Computed values

CaPbSe2 in R-3m, no. 166 was studied in r2SCAN's harmonic phonons, where its zero-point renormalization of the band gap at fixed lattice parameters (r2SCAN phonons) equals -69 meV and its band gap renormalization at room temperature (fixed lattice, r2SCAN phonons) equals -138 meV.